Calculated properties

Formula	Symmetry	System	Method	Theoretical widest gap near the Fermi level [eV]	Theoretical gap between filled and empty levels [eV]
Al₄Ga₃P₆As	R3m, rhombohedral	neutral point defect Ga_Al (site 3 of 4), supercell of 56 atoms	r2SCAN+rVV10	1.412	1.412
Sn₂Pb₃S₃Te₂	Cm, monoclinic	point defect Se_S (next to 5 Pb and 1 Sn), 1-in-9 replacement	HSE06	0.977	0.977